Computed values

PBEsol on HSE06 geometries gives the aluminum-carbon pair (AlZr–CO) in monoclinic ZrO$_{2}$ (charge 0, spin 1/2, on the O site with 3 Zr at a mean 2.09 Å, about C1 symmetry, nucleus: Zr with 7 O at 2.06 to 2.29 Å and 1 C at 2.78 Å, 2.78 Å from the atom with the most spin) (remark: this charge is never the stable one; the isotropic part is numerically unsure by about 3 MHz; the isotropic part lacks core polarization) an isotropic hyperfine parameter a for zirconium-91 of 10.0 MHz.

PBEsol on HSE06 geometries gives the nitrogen-scandium pair (NO–ScHf) in HfZrO$_{4}$ (space group Pc) (polar orthorhombic phase, Hf and Zr in alternate (001) planes, charge +1, spin 1/2, on the O site with 2 Hf and 1 Zr at a mean 2.11 Å, about C1 symmetry, nucleus: Zr with 7 O at 2.04 to 2.44 Å, 3.25 Å from the atom with the most spin) (remark: the isotropic part is numerically unsure by about 3 MHz; the isotropic part lacks core polarization) an isotropic hyperfine parameter a for zirconium-91 of -15.2 MHz.